Relaxed structures from a DFT study of the aqueous oxidation of the Si-H bond of Si(SiH3)(OH)2-H (a cluster model of silicon) by H2O2 with HF; 3 further explicit waters, its parts already together, multistep oxidation

They can include metastable forms and fragments. Learned potentials proposed many of the starting structures.

The reactants' complex (1 F, 15 H, 7 O and 2 Si atoms, singlet), relaxed in B3LYP-D4 in a continuum of water:
25
pbc="F F F"
O 1.549 -0.157 1.127
Si 1.903 1.215 0.262
O 2.12 0.829 -1.326
Si 0.193 2.811 0.55
H 3.224 1.732 0.694
O 0.088 -3.12 0.519
O 1.038 -2.415 -0.299
F -2.126 -1.548 0.583
O -0.688 -0.311 2.54
O -2.19 -0.206 -1.348
O 0.167 -0.823 -2.33
H 0.725 -0.167 1.697
H 1.41 0.319 -1.787
H -1.084 2.332 -0.045
H -0.045 3.096 1.991
H 0.568 4.085 -0.122
H -0.728 -2.565 0.464
H 1.315 -1.644 0.27
H -1.312 -0.382 -1.808
H -1.316 -0.697 1.891
H -1.098 0.516 2.838
H -2.187 0.735 -1.102
H -2.175 -0.898 -0.317
H 0.422 -1.553 -1.713
H 0.228 -1.184 -3.228

The products' complex (1 F, 15 H, 7 O and 2 Si atoms, singlet), relaxed in B3LYP-D4 in a continuum of water:
25
pbc="F F F"
O -0.276 1.364 -0.285
Si 1.088 1.261 0.611
O 1.859 -0.163 0.474
Si 2.538 3.008 0.068
H -1.791 -1.977 3.156
O 0.423 -2.376 0.521
O -1.27 -1.423 2.553
F 0.618 1.413 2.169
O -0.054 0.244 -2.85
O -1.223 -1.928 -1.673
O -2.301 -0.225 0.246
H -1.078 0.793 -0.052
H 1.338 -1.025 0.479
H 1.885 4.315 0.339
H 3.781 2.911 0.875
H 2.889 2.932 -1.374
H -0.149 -2.319 -0.279
H -0.809 -0.788 3.124
H -0.12 0.774 -2.025
H -0.59 0.722 -3.501
H -0.178 -2.17 1.269
H -0.822 -1.217 -2.234
H -1.613 -2.573 -2.281
H -2.053 -0.644 1.1
H -2.093 -0.909 -0.43

An intermediate (1 F, 15 H, 7 O and 2 Si atoms, singlet), relaxed in B3LYP-D4 in a continuum of water:
25
pbc="F F F"
O -0.717 -1.641 -0.045
Si -1.156 -0.677 -1.394
O -1.357 -2.009 -2.505
Si 0.577 0.321 -2.662
H -2.592 -0.325 -1.496
O -0.988 0.86 -0.26
O -2.01 0.931 0.77
F 0.796 2.207 0.599
O 2.692 0.338 1.037
O -0.756 0.515 3.181
O 0.779 -1.129 1.938
H -0.766 -2.594 -0.222
H -0.56 -2.505 -2.744
H -0.012 0.927 -3.892
H 1.406 1.374 -2.017
H 1.51 -0.748 -3.125
H 0.038 1.604 0.219
H -1.258 0.818 2.387
H 3.053 0.011 0.197
H 1.582 -0.601 1.583
H 2.135 1.114 0.797
H -0.295 1.302 3.512
H -2.51 1.729 0.518
H 0.184 -1.346 1.12
H 0.226 -0.477 2.505
